First-principles data

r2SCAN+rVV10 gives the band of the umbrella of CH3 bonded to Al (2 modes per cell) at the reacting site after the step O-SiMe3* + AlMe3 → O-AlMe2* + SiMe4 (earlier: SiMe3(NMe2) binds at O-H and loses NMe2 as HNMe2) on α-cristobalite SiO2(101) with 4.9 single silanols per nm² (1.6 nm² cell) (remark: such values missed their lab check in r2SCAN+rVV10; the product may have lower forms) a harmonic wavenumber of the band's lowest mode of 1204 cm-1 and a harmonic wavenumber of the band's highest mode of 1216 cm-1.

r2SCAN+rVV10 predicts that the band of the Si-N stretch of NH2 bonded to Si (4 modes per cell) at the reacting site before the step N-H* + MoO2Cl2 → N-MoO2Cl* + HCl on NH₂/H-terminated Si(100)-(2×1) (one of each per dimer, all NH₂ on the same side of the dimer row) (A_cell = 1.2 nm²) has a harmonic wavenumber of the band's lowest mode of 794 cm-1 and a harmonic wavenumber of the band's highest mode of 818 cm-1.

r2SCAN+rVV10 predicts that the band of the antisymmetric C-H stretch of CH3 bonded to N (the higher in wavenumber of 2 such; 9 modes per cell) at the reacting site after the step Ti(NMe2)4 → Ti(NMe2)3* + NMe2* on Ru(0001), with a quarter layer of O in hcp hollows (2×2) (1.0 nm² cell) (remark: such values missed their lab check in r2SCAN+rVV10; the product may have lower forms) has a harmonic wavenumber of the band's lowest mode of 3003 cm-1 and a harmonic wavenumber of the band's highest mode of 3090 cm-1.

r2SCAN+rVV10 gives the band of the O-H stretch of weakly hydrogen-bonded OH bonded to two Hf (the higher in wavenumber of 2 such; 2 modes per cell) at the reacting site before the step O-H* + O-HfCl3* → (O)2HfCl2* + HCl (earlier: HfCl4 binds at O-H and loses Cl as HCl) on amorphous HfO2 with 6.7 OH per nm² (1.2 nm² cell) (remark: such values missed their lab check in r2SCAN+rVV10; one small patch, and a learned potential made the glass) a harmonic wavenumber of the band's lowest mode of 3732 cm-1, a harmonic wavenumber of the band's highest mode of 3750 cm-1 and a harmonic wavenumber (as seen by a field normal to the surface) of 3749 cm-1.

r2SCAN+rVV10 gives the band of the umbrella of CH3 bonded to Si (3 modes per cell) at the reacting site after the step N-H* + SiMe3(NMe2) → N-SiMe3* + HNMe2 on (101̄0) surface of β-Si₃N₄ bearing 4.5 NH₂ and 4.5 NH per square nanometer (A_cell = 1.3 nm²) (remark: such values missed their lab check in r2SCAN+rVV10; the product may have lower forms) a harmonic wavenumber of the band's lowest mode of 1255 cm-1, a harmonic wavenumber of the band's highest mode of 1273 cm-1, a harmonic wavenumber (as seen by a field normal to the surface) of 1272 cm-1 and a harmonic wavenumber (as seen by a field parallel to the surface) of 1263 cm-1.

r2SCAN+rVV10 predicts that the band of the rock of CH3 bonded to Ir (2 modes per cell) at the reacting site after the step SiMe3* → SiMe2* + Me* (earlier: SiMe3(NMe2) dissociates at its bond to NMe2) on bare Ir(111) (1.0 nm² cell) (remark: such values missed their lab check in r2SCAN+rVV10; the product may have lower forms) has a harmonic wavenumber of the band's lowest mode of 760 cm-1 and a harmonic wavenumber of the band's highest mode of 773 cm-1.

r2SCAN+rVV10 gives the band of the symmetric N-C stretch of CH3 bonded to N (3 modes per cell) at the reacting site after the step O-H* + Hf(NMe2)4 → O-Hf(NMe2)3* + HNMe2 on Si0.5Ge0.5(100), with OH on each dimer's Si and H on its Ge, on alternate sides of the row (1.2 nm² cell) (remark: one random arrangement of the alloy; the product may have lower forms) a harmonic wavenumber of the band's lowest mode of 958 cm-1 and a harmonic wavenumber of the band's highest mode of 963 cm-1.